When CsHgF4 (C2/c) is calculated with r2SCAN, the nearest neighbours (Hg–F) is 2.04 Å and the nearest neighbours (Cs–F) is 2.95 Å.

We ran r2SCAN on Zr<sub>4</sub>NiAg (P4/mcc, no. 124) and found that its nearest neighbours (Ag–Ag) is 2.67 Å, its nearest neighbours (Ni–Ni) is 2.67 Å and its nearest neighbours (Zr–Ni) is 2.74 Å.

When PbPa<sub>2</sub>F<sub>11</sub> (Ibam, no. 72) is calculated with r2SCAN, the nearest neighbours (Pa–F) is 2.14 Å and the nearest neighbours (Pb–F) is 2.54 Å.

We ran r2SCAN+rVV10 on Rb4LaNp3Se8 (R-3m) and found that its nearest neighbours (Np–Se) is 2.97 Å, its nearest neighbours (La–Se) is 3.01 Å and its nearest neighbours (Rb–Se) is 3.41 Å.